With r2SCAN meta-GGA, we obtain for the (112̄3) surface plane of Ti₅VFe₄ (space group R3̄m, #166) a surface energy of 2.45 J/m2.